DFT results

1. PtNiGd₂Cd₂Ge₄ (C222, No. 21): HSE calculated band gap 0.00 eV
2. Pb2SnSTe2 (P3m1), -1.6% biaxial strain in the (0001) plane: r²SCAN calculated lowest direct band-gap energy E_dir 0.545 eV
3. CuPdSr₂As₂ (P-6m2, No. 187): r²SCAN DOS near E_F (about ±0.2 eV) 0.236 states/eV per atom, orientationally averaged unscreened plasma frequency 3.569 eV, in-plane Drude plasma frequency 4.370 eV, direction-averaged ρλ 29.80 10⁻¹⁶ Ω m², basal-plane ρλ 19.88 10⁻¹⁶ Ω m²
4. ordered GaTe₀.₅Se₀.₅ (R3m, No. 160): MACE-MPA-0+D3(BJ) (machine-learned potential) V/N 27.0 Å³ per atom
5. Sc2SiO5 (I41/amd): PET-MAD-S 1.6 (machine-learned potential) lowest Γ-point phonon frequency excluding acoustic modes (imaginary reported as negative) 116.9 cm^-1, lattice thermal conductivity at room temperature, averaged over x, y and z 9.558 W m-1 K-1, lattice thermal conductivity perpendicular to the c axis at room temperature 11.47 W m-1 K-1, lattice thermal conductivity κ_L along c at room temperature 5.726 W m-1 K-1, average κ_L at room temperature (isotopically pure) 9.568 W m-1 K-1; vs expt.: Sc2SiO5 (monoclinic C2/c): thermal conductivity 7.5 W/(m K) (single crystal, 303 K, undoped)
6. ordered Cs₀.₅K₀.₅Na₀.₇₅Li₀.₂₅Te (Fmm2, No. 42): GGA-PBEsol average ε_∞ 4.486, mean long-wavelength refractive index 2.118
7. W2C (I4/mcm): PET-OMat-S (machine-learned potential) lowest Γ-point phonon frequency excluding acoustic modes (imaginary reported as negative) 108.3 cm^-1
8. CdCsSbCl₆ (P312, No. 149): PBEsol+D3(BJ) calculated lowest direct band-gap energy E_dir 3.474 eV